DFT results

Formula & Symmetry & Case & Functional & Remark & Result \\
\hline
VRuCoGa & No. 99 & - & HSE06 & - & calculated energy band gap 0.00 eV \\
Bi₄P₃Se & No. 6 & - & PBEsol & - & calculated density 8.251 g cm⁻³; mean nearest-neighbor separation 2.787 Å; lattice constant a 7.125 Å; lattice parameter b 4.023 Å; c lattice constant 7.435 Å; conventional unit-cell parameter β 107.9 ° \\
RuZrNbN2 & R3m & - & optB86b-vdW & - & calculated energy band gap 0.00 eV \\
ScCsSe2O8 & P-3m1 & - & PBEsol & - & median optical transition energy 9.203 eV \\
Sn3Ge12Pb & P3m1 & +1% uniaxial strain along [11-20] & PBEsol & - & atomic volume 26.1 Å³ per atom \\
A15 Mo₃Al & - & +2.25% biaxial strain in the (111) plane & PBEsol & doubtful: the average over energy may be far from the value at the Fermi level itself, and can even change the other way & DOS near EF (about ±0.2 eV) 0.463 states/eV per atom \\
Ti₂Co₆B & No. 225 & - & r2SCAN & - & lattice constant a 7.296 Å; calculated density 7.870 g cm⁻³; mean nearest-neighbor separation 2.061 Å \\
Zr₄Au₄AlGa₃ & No. 215 & +3% uniaxial strain along [001], other dimensions held & r2SCAN+SOC & - & elastic strain energy 10.14 meV per atom; uniaxial normal stress (compression negative) 5.128 GPa \\
InNi₈CuSn₂ & No. 156 & - & PBEsol & - & formation enthalpy -0.10 eV atom⁻¹ \\
CdHgS₂ & No. 11 & - & r2SCAN+rVV10 & - & electron band mass 0.19 m_0 \\
WIr₇ & No. 225 & - & PET-OMat-S (machine-learned potential) & - & polycrystalline shear modulus in the Voigt-Reuss-Hill approximation 203.3 GPa; VRH Young's modulus 509.7 GPa; c11 548.3 GPa; c12 242.7 GPa; c44 246.2 GPa; Poisson's ratio (Hill) 0.253 \\
Co₂TiSi₂ & No. 139 & - & PET-OMat-S (machine-learned potential) & - & atomic volume 12.9 Å³ per atom \\